First-principles data

According to HSE06, the (100) surface of ScZrTe (P4/nmm) (12.2 Å film) has a theoretical electronic band gap of 0.00 eV.
According to HSEsol, the (10-10) surface of Sr2PtIn6 (P-3m1) (11.4 Å film) has a theoretical electronic band gap of 0.00 eV.
According to HSE06, Mg₃Sc₃Pd₂Au (P6̄2m, hexagonal) has a theoretical electronic band gap of 0.00 eV.
At the sX-LDA level, the (11-20) surface of Li2BaCaP2 (P-3m1) (8.8 Å film) shows a theoretical electronic band gap of 1.24 eV.
At the HSE06 level, a (112̄0)-oriented slab of NiAuIn₂ (about 8 Å thick, with silver in place of the outermost indium) shows a theoretical electronic band gap of 0.00 eV.
According to HSE06, the (100) facet of BeZn₄Se₃Te₂ (Imm2, orthorhombic) (6.1 Å thin film) has a theoretical electronic band gap of 2.23 eV.
According to PBEsol, Sc₂Rh₄InAl (P4/mmm, tetragonal) has a theoretical electronic band gap of 0.00 eV.
At the rev-vdW-DF2 level, Hf₄ZnGa (P4/mcc, tetragonal) shows a theoretical electronic band gap of 0.00 eV.
At the PBEsol level, the (100) facet of TiSiSb (P4/nmm, tetragonal) (5.4 Å thin film) shows a theoretical electronic band gap of 0.00 eV.
According to HSE06, the (110) facet of Ti₄TaRu₅ (P4/mmm, tetragonal) (6.5 Å thin film) has a theoretical electronic band gap of 0.00 eV.
According to r2SCAN+rVV10, the (100) facet of SrGeOSe₂ (P2₁2₁2₁, orthorhombic) (9.3 Å thin film) has a theoretical electronic band gap of 2.14 eV. In the lab, bulk SrGeOSe2 (orthorhombic, P212121) shows a band gap of 3.16 eV.
According to HSE06, the (110) facet of Y₄ScAu₅ (P4/mmm, tetragonal) (4.9 Å thin film) has a theoretical electronic band gap of 0.00 eV.
At the HSE06 level, BaAgBiS₃ (P2₁/m, monoclinic) shows a theoretical electronic band gap of 1.85 eV.
According to HSEsol+SOC, the (100) facet of stannite-type Cu₂HgGeTe₄ (6.1 Å thin film) has a theoretical electronic band gap of 0.93 eV.
At the HISS+SOC level, the (100) facet of CsLi₂Sb (Pmmn, orthorhombic) (14.3 Å thin film) shows a theoretical electronic band gap of 1.65 eV.
At the LAK level, SrMgO₂ (P3₁21, trigonal) shows a theoretical electronic band gap of 3.85 eV.
At the HSE06+D3 level, a two-dimensional structure of CaBi₂S₄ (R3̄m, rhombohedral) (layer count 1) shows a theoretical electronic band gap of 2.32 eV.
At the HISS level, the (100) facet of LaAu₂GaSi (P4/nmm, tetragonal) (4.3 Å thin film) shows a theoretical electronic band gap of 0.00 eV.
At the HSE06 level, the (100) surface of Y3PSb2 (I4/mmm) (4.2 Å film) shows a theoretical electronic band gap of 1.02 eV.
According to HSE06, the (11-20) surface of Mo2CSi (P-6m2) (7.4 Å film) has a theoretical electronic band gap of 0.00 eV.
According to PBEsol, the (010) surface of Sc6Se5 (C2/m) (11.3 Å film) has a theoretical electronic band gap of 0.00 eV.
At the PBEsol level, the (100) surface of Ir3Cu4Al3 (P2/m) (16.9 Å film) shows a theoretical electronic band gap of 0.00 eV.
At the HSE06 level, the (101) facet of Sc₃Cu₂Al (P4/mmm, tetragonal) (12.3 Å thin film) shows a theoretical electronic band gap of 0.00 eV.
At the rev-vdW-DF2 level, HfSn₃S₈ (Cm, monoclinic) shows a theoretical electronic band gap of 0.98 eV.